Computed values

Calculations on MgNi3PdAg4 (Imm2) with SevenNet-l3i5 (machine-learned potential) yield a modulus of rigidity (Hill average) of 34.54 GPa, a polycrystalline Young's modulus (Hill) of 94.56 GPa, a maximum phonon frequency at Γ (simulation cell) of 280.8 1/cm, an energy relative to the composition-weighted average of MgPd4Ag4 and MgNi4Ag4 in their I4/mmm forms of 17.52 meV/atom, a Poisson's ratio νH in the Hill approximation of 0.369 and a vL (polycrystal) of 4.337 km/s.
With GGA-PBEsol, we obtain for HfTi2Zn3 (P4/mmm) a modulus of rigidity (Hill average) of 52.40 GPa, a polycrystalline Young's modulus (Hill) of 138.1 GPa, a C11 of 153.0 GPa, a C12 of 112.0 GPa, a C13 of 114.2 GPa and a C33 of 151.1 GPa.
Calculations on Pt4Ni5 (C2/m) with EAM (force field) yield a modulus of rigidity (Hill average) of 55.27 GPa, a polycrystalline Young's modulus (Hill) of 152.4 GPa, a Poisson's ratio νH in the Hill approximation of 0.378, a vL (polycrystal) of 4.195 km/s, a transverse acoustic velocity vT in polycrystalline form of 1.856 km/s and a Debye temperature derived from elastic moduli of 269.8 K.
Calculations on Hg2Mg3STe2Se2 (Pm) with MACE-MPA-0 (machine-learned potential) yield a modulus of rigidity (Hill average) of 14.68 GPa, a polycrystalline Young's modulus (Hill) of 38.89 GPa, a maximum phonon frequency at Γ (simulation cell) of 331.2 1/cm, an energy relative to the composition-weighted average of Hg2Mg3SSe4 and Hg2Mg3STe4 in their R3m forms of 8.317 meV/atom, a Poisson's ratio νH in the Hill approximation of 0.325 and a vL (polycrystal) of 3.373 km/s.
Calculations on MgCdHf2Bi2 (Cmcm) with PET-OMat-S (machine-learned potential) yield a modulus of rigidity (Hill average) of 22.30 GPa, a polycrystalline Young's modulus (Hill) of 59.70 GPa, a maximum phonon frequency at Γ (simulation cell) of 216.3 1/cm, an energy relative to the composition-weighted average of MgHfBi and CdHfBi in their I4/mmm forms of 2.104 meV/atom, a Poisson's ratio νH in the Hill approximation of 0.339 and a vL (polycrystal) of 3.018 km/s.
With SevenNet-0 (machine-learned potential), we obtain for CaAgCu3Ni (Cm) a modulus of rigidity (Hill average) of 34.55 GPa, a polycrystalline Young's modulus (Hill) of 92.73 GPa, an energy relative to the composition-weighted average of CaAgCu4 and CaAgNi4 in their F-43m forms of 1.069 meV/atom, a Poisson's ratio νH in the Hill approximation of 0.342, a vL (polycrystal) of 4.436 km/s and a transverse acoustic velocity vT in polycrystalline form of 2.174 km/s.
Calculations on Ta5Ru (Cmmm) with PET-MAD-S 1.6 (machine-learned potential) yield a modulus of rigidity (Hill average) of 73.43 GPa, a polycrystalline Young's modulus (Hill) of 192.1 GPa, a Poisson's ratio νH in the Hill approximation of 0.308, a vL (polycrystal) of 4.039 km/s, a transverse acoustic velocity vT in polycrystalline form of 2.127 km/s and a Debye temperature derived from elastic moduli of 274.6 K.
With SevenNet-l3i5 (machine-learned potential), we obtain for WIr3Co2 (C2/m) a modulus of rigidity (Hill average) of 110.3 GPa, a polycrystalline Young's modulus (Hill) of 292.7 GPa, a Poisson's ratio νH in the Hill approximation of 0.327, a vL (polycrystal) of 4.903 km/s, a transverse acoustic velocity vT in polycrystalline form of 2.488 km/s and a Debye temperature derived from elastic moduli of 347.5 K.
With GGA-PBEsol, we obtain for SnGe3Si3 (R3m) a modulus of rigidity (Hill average) of 43.53 GPa, a polycrystalline Young's modulus (Hill) of 108.2 GPa, a C11 of 129.9 GPa, a C12 of 40.53 GPa and a C13 of 35.33 GPa.
With PET-OMat-S (machine-learned potential), we obtain for K2NiTe2 (C2/m) a modulus of rigidity (Hill average) of 9.20 GPa, a polycrystalline Young's modulus (Hill) of 24.46 GPa, a Poisson's ratio νH in the Hill approximation of 0.329, a vL (polycrystal) of 2.972 km/s, a transverse acoustic velocity vT in polycrystalline form of 1.501 km/s and a Debye temperature derived from elastic moduli of 158.0 K.
With PET-MAD-S 1.6+D3(BJ) (machine-learned potential), we obtain for W2S2TeSe (Imm2) a modulus of rigidity (Hill average) of 31.42 GPa, a polycrystalline Young's modulus (Hill) of 78.61 GPa, a maximum phonon frequency at Γ (simulation cell) of 416.4 1/cm, an energy relative to the composition-weighted average of WSSe and WSTe in their P-6m2 forms of -2.429 meV/atom and a Poisson's ratio νH in the Hill approximation of 0.251.
Calculations on CsRbH2BrCl3 (C2) with HSE yield a modulus of rigidity (Hill average) of 4.42 GPa, a polycrystalline Young's modulus (Hill) of 11.61 GPa, an energy relative to the composition-weighted average of CsRbH2Cl4 and CsRbH2Br4 in their I422 forms of -2.965 meV/atom, a Poisson's ratio νH in the Hill approximation of 0.313, a vL (polycrystal) of 2.435 km/s and a transverse acoustic velocity vT in polycrystalline form of 1.270 km/s.